gas-phase dissociation BCl2(NEt2)⁻ → BCl2 + NEt2⁻ | ωB97M-V//ωB97X-D3(BJ) (remark: not checked against measurements; the ion is at best metastable; a dipole-bound anion wouldn't show in this basis) | ΔE_diss(0 K): 4.00 eV
reaction Ir(hfac)* → Ir(CF3C(O)CC(CF3)O)* + H* on Ir(211), hfac: hexafluoroacetylacetonate | rev-vdW-DF2 | C–H distance in the transition state, breaking bond: 1.48 angstrom | magnitude of the imaginary frequency at the transition state in the rigid-slab approximation: 827 cm⁻¹ | net Bader charge of the adsorbate at the transition state: -0.66 e | ZPVE correction to the forward barrier height: -0.16 eV
neutral Cd atom interacting with a neutral Lu atom in vacuum, lowest electronic state found, interaction energy divided by the bare nuclear Coulomb repulsion | scalar-relativistic r²SCAN (remark: not checked against measurements) | Coulomb screening factor for atoms 2.6 Å apart: 5.22e-06 | Coulomb screening factor for atoms 2.8 Å apart: -1.37e-05
interstitial H in amorphous In-Ga-Zn oxide (In:Ga:Zn = 2:1:1), 171-atom sample no. 1 | r²SCAN + transition-state theory (remark: a learned potential made the glass; the activation energy is too high, to judge by measurements) | defect diffusivity at 100 °C in charge state +1, as log10(D in cm²/s): -15.2 | defect diffusivity at 200 °C in charge state +1, as log10(D in cm²/s): -12.2 | defect diffusivity at 300 °C in charge state +1, as log10(D in cm²/s): -10.3 | defect diffusivity at 400 °C in charge state +1, as log10(D in cm²/s): -9.0
β-Ga2O3 (C2/m, no. 12), point defect Ni_Ga, octahedral Ga site, charge -1, 2 unpaired electrons, no free-carrier scattering, 1e20 defects/cm³, 300 K, relaxation-time approximation | PBEsol (partly with r²SCAN force constants) + T-matrix and Boltzmann transport (remark: the same calculation in r2SCAN missed its lab check on dopants that give free carriers; the defect's scattering is probably a little low; leaves out scattering by the defect's spin or reorientation) | phonon frequency at 50% cumulative lattice thermal conductivity: 2.2 THz | phonon mean free path Λ corresponding to a normalized cumulative thermal conductivity of 50%: 75 nm
SnO2 (P42/mnm) with Zr on 3.12% of the Sn sites (8.6×10²⁰ cm⁻³), periodic array of neutral dopants, at the undoped r2SCAN lattice, no spin-orbit coupling | HSE06 on r²SCAN geometries (remark: not checked against measurements) | mean energy of the second-lowest Zr d level in the conduction band (above the valence band edge): 6.44 eV | bottom of the second-lowest Zr d level in the conduction band (above the valence band edge): 6.33 eV | top of the second-lowest Zr d level in the conduction band (above the valence band edge): 6.49 eV | filling of the second-lowest Zr d level in the conduction band: 0.0 % | share on Zr of the second-lowest Zr d level in the conduction band: 40 %
InP, point defect Nb_In, net charge +2 per defect, number density 1 x 10^20/cm^3, scattering by free charge carriers excluded | PBEsol (partly with r²SCAN force constants) + T-matrix and Boltzmann transport (remark: the same calculation in r2SCAN missed its lab check on dopants that give free carriers; the defect's scattering is probably a little low; from a small supercell, whose images affect the defect strongly) | phonon thermal conductivity at 300 K with defect-induced force-constant changes but no mass difference: 20.0 W m⁻¹ K⁻¹
the reaction Ti(C2H4)CpCl2* → TiCpCl2* + C2H4* on Al-terminated γ-TiAl(110) | rev-vdW-DF2 (remark: this method missed its lab check) | intrinsic activation energy of the surface step, from the adsorbed reactant: 0.43 eV
reaction Mo(C6H6)(CO)3(g) + 3/2 (CH3)2NNH2(g) → Mo(s) + C6H6(g) + 3/2 HN(CH3)2(g) + 3/2 CO2(g) + 3/2 HCN(g) | ωB97M(2) with measured sublimation enthalpies (remark: the same calculation in ωB97M-V missed its lab check) | 298 K reaction enthalpy: -1.02 eV
vacancy-compensated Y-doped Pca2₁ Hf0.5Zr0.5O2, Y on 6.25% of cation sites and vacancies on 1.56% of O sites, (001)-oriented film at -2% biaxial strain, single Hf15Zr15Y2O63 special quasirandom structure | r²SCAN (remark: not checked against measurements) | ε_r^S (static, mean): 22.0 | out-of-plane static relative permittivity of the film, strain-clamped: 24.6 | tr(ε_∞)/3: 4.81 | low-frequency dielectric constant along [100], the long axis, at constant strain: 19.0 | static dielectric constant along b at fixed strain: 22.5 | clamped static relative permittivity along the polar axis c: 24.6
dangling bond on nitrogen bridging two silicon atoms, with hydrogen introduced, near the interface of a Si3N4 film on (001)-oriented Si, d_int = 4.1 Å (in a-Si3N4, from interface #2) | HISS (remark: one site in one model; shallow levels aren't counted; a lower structure may be missing) | thermodynamically stable charge state across the entire band gap of Si: 0.00 e
acac* + H2O* → Hacac* + OH* on Ru(0001), Hacac: acetylacetone (enol), acac: acetylacetonate | harmonic transition-state theory on r²SCAN+rVV10//rev-vdW-DF2 (remark: the same calculation in rev-vdW-DF2 missed its lab check on barriers) | log10 of the forward rate constant in s⁻¹ at 200 °C, per site at unit coverages: 11.0 | log10 of the forward rate constant in s⁻¹ at 300 °C, per site at unit coverages: 11.1 | log10 of the forward rate constant in s⁻¹ at 400 °C, per site at unit coverages: 11.1 | log10(k_rev/s⁻¹) at 300 °C, per site at unit coverages: 12.5
a free-standing (110) film of 2 cation layers cut from non-polar orthorhombic (Pbcn) ZrO2, indexed on a 5.0 × 5.6 × 5.2 Å cell, bare, held to its symmetry | r²SCAN+rVV10 (remark: not checked against measurements; the Pbcn crystal isn't quite a minimum; keeps its phase only while its symmetry is held; the k-mesh can miss a band edge) | average bulk-based EA of the two surfaces: 1.59 eV
cobalt at a Σ5 coincidence-site-lattice symmetric tilt boundary in fcc Rh, (210) plane and [001] tilt axis, on Rh sites, solute coverage 3.1 atoms/nm² | LDA + Landauer transport (remark: the same calculation in r2SCAN missed its lab check on pure metals' clean boundaries; what a magnetic solute adds depends strongly on the functional; may not be converged) | Δγ_GB (specific resistance change from the clean GB): 0.070 fΩ m² | resistance-area product: 0.387 fΩ m² | R̄: 47.6 % | Landauer conductance per unit cross-sectional area: 1.230 ×10¹⁵ S/m²
amorphous InGaZnO4 (cooled at 270 K/ps), O atom (bonded to 3 In at 2.11 to 2.13 Å), defect-free, quenched sample 5 | HSE06 on r²SCAN geometries (remark: such values missed their lab check; a learned potential made the glass) | ¹⁷O quadrupolar coupling constant C_Q: 5.94 MHz
atomic F adsorbed on α-cristobalite SiO2(101) with 4.9 Cl per nm², coverage 0.61 per nm², reacted: on 1 Si, Cl came loose from the slab, and in the surface 1 Si-Cl bond opened | ωB97M-V//r²SCAN+rVV10 (remark: not checked against measurements; other products may be lower) | ΔE_ads, reactive, from the gas phase (exothermic < 0): -2.17 eV